r²SCAN+rVV10 run on trigonal S1 Se5 W3 in P3m1, trigonal finished: bulk modulus = 44 GPa
PBEsol run on BaSrSbF in P4/nmm finished: bulk modulus = 30 GPa
PBEsol run on La2Sc3In2N7 in R3m finished: bulk modulus = 169 GPa
PET-OMAD-S (machine-learned potential) run on monoclinic Al2 Li2 S1 Se3 in C2, monoclinic finished: bulk modulus = 40 GPa
SevenNet-l3i5 (machine-learned potential) run on monoclinic Bi2 Cs2 Ga2 O1 in C2/m, monoclinic finished: bulk modulus = 12 GPa
PET-MAD-S 1.6 (machine-learned potential) run on rhombohedral Al2 N7 Sc2 Y3 in R-3m, rhombohedral finished: bulk modulus = 179 GPa
HSE06 run on rhombohedral Ag1 Ba2 Si1 in R3m, rhombohedral finished: bulk modulus = 16 GPa
SevenNet-0 (machine-learned potential) run on NbNi4Ga in C2/m finished: bulk modulus = 181 GPa
PET-MAD-S 1.6 (machine-learned potential) run on rhombohedral Cl3 H4 N1 Pb1 in R3, rhombohedral finished: bulk modulus = 26 GPa
PBEsol run on monoclinic Ge4 S3 Te1 in C2/m, monoclinic finished: bulk modulus = 66 GPa
HSE06 run on Zr4CN in Cmmm finished: bulk modulus = 182 GPa
PBEsol run on LaLuTa2O8 in C2 finished: bulk modulus = 156 GPa
PBEsol+D3(BJ) run on tetragonal Bi3 Cs1 Mg4 in P4/mmm, tetragonal finished: bulk modulus = 27 GPa
PET-OMat-S (machine-learned potential) run on monoclinic S5 Se1 Y4 in Cm, monoclinic finished: bulk modulus = 46 GPa
PBEsol run on LaGaZn in C2/m finished: bulk modulus = 62 GPa
PET-OMAD-S (machine-learned potential) run on tetragonal Al1 Au1 Ta1 in I4mm, tetragonal finished: bulk modulus = 167 GPa
r²SCAN run on rhombohedral F6 Lu1 Rh1 in R-3, rhombohedral finished: bulk modulus = 20 GPa
SevenNet-0 (machine-learned potential) run on orthorhombic Ca1 Ga2 N2 P2 Si1 in Fmm2, orthorhombic finished: bulk modulus = 77 GPa
PBEsol run on tetragonal Al6 Lu1 Ti1 in P4/mmm, tetragonal finished: bulk modulus = 98 GPa
PBEsol run on rhombohedral At1 Ca2 O6 Rb1 in R-3, rhombohedral finished: bulk modulus = 61 GPa
PBEsol run on orthorhombic Al1 As1 In3 Sb3 in Pmm2, orthorhombic finished: bulk modulus = 47 GPa
PBEsol run on orthorhombic C1 Hf1 N1 Ti3 in Amm2, orthorhombic finished: bulk modulus = 204 GPa
HSE06 run on triclinic Br1 Cl5 K3 Lu1 in P1, triclinic finished: bulk modulus = 15 GPa
SevenNet-l3i5 (machine-learned potential) run on rhombohedral Ba1 O9 Sr2 Y4 in R3, rhombohedral finished: bulk modulus = 106 GPa